Simulation summary

AlGa2As2Sb in #44, (0 1 0) surface, slab thickness = 8.3 Å; HSEsol; calculated energy band gap: 1.33 eV
hexagonal GaTe in #194, free-standing 2D crystal, 3 ML; PBEsol+D3; ionisation energy: 4.66 eV [measured: GaTe (C2/m): ionisation energy = 4.95 eV]
Ge2SSe3 in #5, As_Se (site 1 of 2), with 16.7% arsenic; mBJ; calculated widest DOS gap near the Fermi level EF: 1.044 eV; calculated gap between the highest occupied and lowest unoccupied levels: 1.044 eV
MoTaC2 in #187; DFT (PBEsol); frequency of the lowest Γ-point optical mode (negative values denote imaginary frequencies): 160.7 cm-1
TlIn3N4 in P3m1, Hg substituting for In (site 2 of 3), 1 in 12; PBE+D3 (remark: doubtful: it includes the strain energy of another functional's geometry); substitution energy: 3.07 eV
LaSO in #64; DFT (r2SCAN); formation energy: -2.95 eV/atom
wurtzite CuCl in #186, (10-10) surface, slab thickness = 16.6 Å; DFT (r2SCAN); calculated energy band gap: 1.18 eV [measured: bulk CuCl (sphalerite, F-43m): band gap = 3.4 eV (4.2 K, direct)]
MoTaSe4 in #187, H_i (q = 0), 24-site supercell; r²SCAN+rVV10; density of states within about 0.4 eV of the Fermi energy: 0.247 states/eV per atom
Pt2GeSi in #14, (0 0 1) surface, slab thickness = 3.7 Å; DFT (PBEsol); density of states within about 0.2 eV of the Fermi energy: 0.570 states/eV per atom
SnTiO4 in #31, (1 0 0) surface, slab thickness = 9.2 Å; PBEsol+U (remark: doubtful: it includes the strain energy of another functional's geometry); γ_surf: 1.75 J m-2
MnMg3Te4 in #115, Cu_Mn, substitution level 1/4; r²SCAN0; calculated widest DOS gap near the Fermi level EF: 2.380 eV; calculated gap between the highest occupied and lowest unoccupied levels: 1.032 eV; net spin magnetisation per cell: 4 μB; largest atomic spin magnetic moment: 4.498 μB
MoTe2, free-standing 2D crystal; DFT (PBE); density of states within about 0.4 eV of the Fermi energy: 0.296 states/eV per atom